We ran ωB97M-V/SMD//B3LYP-D4 on aqueous oxidation of an edge SiF2-Si linkage in an H-terminated 10-atom Si cluster that represents the (100) surface, by peracetic acid in the presence of HF (microsolvated by 3 additional waters, 1 M etchant with its components preassociated, oxidation via a stepwise route) (remark: this method missed its lab check) and found that its Gibbs energy barrier at 25 °C (largest rise from the reactants or any minimum reached first) is 57.8 kJ/mol and its log10 of the Eyring rate per bond in s⁻¹ (25 °C, 1 mol/L of preassociated etchant) is 2.7.
When the reaction AlH(CH3)2* → AlH(CH3)* + CH3* on Al-terminated γ-TiAl(110) precovered with 10.2 CH3 per nm² (slab cell with a surface area of 1.37 nm²) is calculated with rev-vdW-DF2 (remark: the layer has a lower arrangement that the search missed; the surface itself rearranges; the layer rearranges into a higher form than its reference, and a lower one may exist; may include a further rebuilding of the surface), the Al-C distance in the transition state (breaking bond) is 3.26 Å, the magnitude of the transition state's imaginary frequency (rigid slab) is 241 cm-1 and the zero-point correction to the forward barrier is -0.01 eV.
When the reaction N2H4* → 2 NH2* on Ir(111) precovered with 1.2 (EtCp) per nm² (slab cell with a surface area of 1.61 nm²) is calculated with RPBE//rev-vdW-DF2 (remark: the clean surface's cell may differ in width), the energy of the transition state less that on the clean surface, both relative to the gas is 0.34 eV.
We ran rev-vdW-DF2//r2SCAN+rVV10 on the reaction Mg(C2H5)* + F* + C2H6(g) → Mg(C2H5)2* + HF(g) at a top Mg atom (originally bonded to 5 F) on MgF2(110) (1.58 nm² slab cell) (remark: not checked against measurements) and found that its reaction energy of the ligand's uptake is 3.80 eV.
When a Ga atom (bonded to 4 O; to 5 O without the defect; 2.45 Å from the defect) at an O vacancy (charge 0; the missing O was bonded to 3 Ga; nearest metals Ga at 1.5 Å, Ga at 1.5 Å, Ga at 2.4 Å, Ga at 3.0 Å and Ga at 3.0 Å) in amorphous In-Ga oxide (In:Ga = 1:2) is calculated with HSE06 on r2SCAN geometries (remark: such values missed their lab check; a learned potential made the glass), the quadrupole coupling C_Q of ⁷¹Ga is 24.2 MHz.
When an O atom (bonded to 3 In and 1 Zn; 3.98 Å from the defect) at interstitial H (charge -1; as a hydroxyl; nearest metals Zn at 2.3 Å, Zn at 2.6 Å, In at 2.7 Å, In at 2.7 Å and In at 3.0 Å) in amorphous In-Zn oxide (In:Zn = 5:1) is calculated with r²SCAN (remark: not checked against measurements; a learned potential made the glass; it may ionize in a larger cell; metals trap two of the electrons, and in HSE06 such forms are almost never as stable as charge +1; includes a lasting rearrangement of the glass; without the cell's charged background, about 0.2 eV higher per unit of positive charge; with the core hole its sign may differ), the initial-state O 1s binding-energy shift (relative to its element's mean in the defect-free film) is 0.09 eV and the initial-state O 1s binding-energy shift (relative to the same atom without the defect) is 0.33 eV.
When Al(CH3)3* dissociation to Al(CH3)2* and CH3* on the Al-terminated RuAl(100) surface at a precoverage of 13.0 F nm⁻² (slab cell with a surface area of 1.07 nm²) is calculated with RPBE//rev-vdW-DF2 (remark: this method puts whole depositions too far uphill; the surface itself rearranges; the layer rearranges into a higher form than its reference, and a lower one may exist), the reaction energy (each species adsorbed separately) is -0.80 eV.
When barium replacing zirconium in monoclinic ZrO2 (spin magnetic moments of 1 and 0 μB in charge states -1 and -2, respectively) is calculated with HSE06 (remark: one charge is never the lowest (negative U); such barriers missed their lab check, and real ones can be far lower), the classical capture barrier from the configuration-coordinate curves (electron capture at charge -1) is 0.68 eV and the Marcus capture barrier (electron capture at charge -1) is 0.99 eV.
When the carbon–vacancy complex (C_Si–V_O) in alpha-quartz SiO2 (spin magnetic moments of 1 and 0 μB in charge states -1 and -2, respectively) is calculated with HSE06 (remark: it has rearranged away from the named sites; such barriers missed their lab check, and real ones can be far lower), the classical capture barrier from the configuration-coordinate curves (electron capture at charge -1) is 0.20 eV and the Marcus capture barrier (electron capture at charge -1) is 0.20 eV.
When BP (F-43m, No. 216) (under (111)[-1-12] shear, all other stress components relaxed) is calculated with r²SCAN, the shear modulus (at small strain) is 159 GPa.
When a single Cu adatom at an A step (with a square microfacet) of Ag(111) is calculated with r2SCAN+rVV10 (remark: this method missed its lab check on metal adatoms), the adsorption energy at the step's foot, from the free atom (negative if bound) is -3.392 eV.
When the aqueous cleavage of the Si-Ge bond of Si(OH)2-Ge on an edge of a ten-atom cage cut from silicon and capped with H, as on a (100) face, with Si elsewhere (a cluster model of SiGe) by water (microsolvated by 3 additional waters, in pure water, associative channel) is calculated with PBE0-D3(BJ)/SMD//B3LYP-D4 (remark: this method missed its lab check; the change with temperature is unreliable; ωB97M-V's barriers for Ge and SiGe are far above those from measured etch rates), the log10 of the Eyring rate per bond in s⁻¹ (80 °C, in pure water) is 4.1 and the log10 of the Eyring rate per bond in s⁻¹ (160 °C, in pure water) is 4.2.
When the reaction CH3* + H* → CH4(g) (recombinative desorption) at facing atoms of two dimer rows (Ge-CH3 and Ge-H) on H-terminated Ge(001)-(2×1) except at the reaction site (in-plane supercell area 2.56 nm²) is calculated with HSE06-D3(BJ)//r2SCAN+rVV10 (remark: not checked against measurements), the reaction energy (to the separated products) is 1.39 eV, the reaction energy (to the adsorbed products, before desorption) is 1.20 eV and the desorption energy of the gaseous product is 0.19 eV.
When an O atom (neighbours Zn at 1.90 Å (which has 3 O), Zn at 1.95 Å (4 O), Zn at 1.98 Å (4 O), Zn at 2.09 Å (4 O); 2.61 Å from the defect) at an O vacancy (charge +2; the missing O was bonded to 2 In and 2 Zn; nearest metals Zn at 2.1 Å, In at 2.2 Å, In at 2.6 Å, Zn at 2.8 Å and Zn at 3.1 Å) in a-InGaZnO (In:Ga:Zn = 5:1:6) is calculated with LAK with a full core hole on r2SCAN geometries (remark: such values missed their lab check; a learned potential made the glass), the shift of the onset of the O K-edge absorption (relative to the same atom without the defect) is -0.08 eV and the shift of the centroid of the O K-edge absorption (relative to the same atom without the defect) is -0.10 eV.
When P42/nmc-phase HfO2 whose cation sites are 6.25% Al and whose anion sites are 3.12% H (relaxed lattice parameters and positions (zero stress), one Hf30Al2O62H2 SQS, no configurational averaging) is calculated with HSE06 on r2SCAN+rVV10 geometries (remark: the same calculation in r2SCAN+rVV10 missed its lab check), the energy relative to the polar Pca21 phase is 39.1 meV per formula unit.
When a vacuum-separated ZrO2 (001) slab containing 6 cation layers and constructed from the monoclinic structure (space group P21/c) (2×1, no adsorbates, 2 In_Zr + 1 V_O / 54 Å², dopants in the outermost cation layer) is calculated with r2SCAN+rVV10 (remark: not checked against measurements), the mean effective coordination number of In is 4.3, the mean bond length of In is 2.079 Å, the mean Bader charge of In is 1.89 e, the shortest distance from In to In is 3.83 Å, the shortest distance from In to O vacancy is 2.32 Å and the mean change in the bond vectors far from the dopants is 0.03 Å.
We ran HSE06 on r2SCAN geometries on an In atom (bonded to 4 O; to 6 O without the defect; 2.78 Å from the defect) at an O vacancy (charge 0; the missing O was bonded to 4 In; nearest metals In at 1.7 Å, In at 2.2 Å, In at 2.4 Å, In at 2.8 Å and In at 3.3 Å) in amorphous oxide of In and Ga in the atomic ratio 3:1 (remark: such values missed their lab check, which had only other elements; a learned potential made the glass; it may ionize in a larger cell) and found that its quadrupole coupling C_Q of ¹¹⁵In is -392 MHz.
We ran DD-r2SCAN on the calcium–hydrogen complex (Ca_Hf–H_i) in baddeleyite-type HfO2 (spin magnetic moments of 1 and 0 μB in charge states +2 and +1, respectively) (remark: the same atoms are lower as another defect; the host also self-traps holes; from an extrapolated curve; such barriers missed their lab check, and real ones can be far lower) and found that its classical capture barrier from the configuration-coordinate curves (hole capture at charge +1) is 0.05 eV and its Marcus capture barrier (hole capture at charge +1) is 0.06 eV.
When the reaction Rh(CH2CHCHCH2)(Cp)* → Rh(CH2CHCHCH2)* + (Cp)* on Rh(111) precovered with 7.6 CO per nm² (1.57 nm² cell) is calculated with rev-vdW-DF2 (remark: this method missed its lab check on clean surfaces' barriers), the energy of the transition state relative to the gas-phase reactant is -2.40 eV and the energy of the transition state less that on the clean surface, both relative to the gas is 0.44 eV.
When an In atom (bonded to 5 O at 2.05 to 2.37 Å) in a-InGaZnO4 (cooling rate 3 K/ps) (non-defective cell, melt-quench realization 6) is calculated with LAK on r2SCAN geometries (remark: such values missed their lab check, which had only other elements; a learned potential made the glass), the quadrupole coupling C_Q of ¹¹⁵In is -257 MHz.
We ran HSE06 on the zinc–vacancy complex (Zn_Al–V_Al) in α-Al2O3 (charge -2, spin 1, about C1 symmetry, nucleus: O with 3 Al at 1.82 to 2.01 Å and 1 Zn at 2.15 Å, 4.92 Å from the atom with the most spin) and found that its net p spin on the atom (in its PAW sphere) is 0.103 electrons.
When the Si–Si cleavage step in silicon wet etching by aqueous HF with H3O⁺ (cluster model SiF3-SiH3) (3 extra explicit H2O, [preassociated etchant] = 1 M, associative mechanism) is calculated with DLPNO-CCSD(T)/CBS//B3LYP-D4 plus ωB97M-V/SMD solvation (remark: this method missed its lab check), the Gibbs energy barrier at 25 °C (largest rise from the reactants or any minimum reached first) is 143.9 kJ/mol and the log10 of the Eyring rate per bond in s⁻¹ (25 °C, 1 mol/L of preassociated etchant) is -12.4.
We ran HSE06 on wurtzite ZnS with 33.3% Mg on the cation sublattice (relaxed lattice parameters and positions (zero stress), one Zn32Mg16S48 SQS, no configurational averaging) (remark: not checked against measurements) and found that its electromechanical coupling kt² is 1.2 %.
When the reaction Ge-Se + H2S → Ge-SH + H-Se of one molecule with one Ge-Se bond in amorphous GeSe2 (at one 2.4 Å bond picked for a low transition state, with the attacked Ge bonded to 4 Se, and the leaving Se to 2 Ge at an angle of 81° to the bond) is calculated with r2SCAN+rVV10 (remark: barely checked against measurements; a learned potential made the glass; probably about 0.2 eV too low, to judge by coupled cluster on molecules), the transition-state energy (relative to the free gas and the empty glass) is 0.62 eV and the activation barrier (from the molecule's lowest state beside the bond) is 1.05 eV.